Computed values

- orthorhombic Al4 Pd2 Sr1 Y1 (Amm2): DFT-r2SCAN shortest Pd–Al bond length 2.53 Å, shortest Sr–Pd bond length 2.96 Å, shortest Y–Pd bond length 2.96 Å
- rhombohedral Ni3 Pd2 (R-3m): DFT-r2SCAN shortest Ni–Ni distance 2.46 Å, shortest Ni–Pd bond length 2.60 Å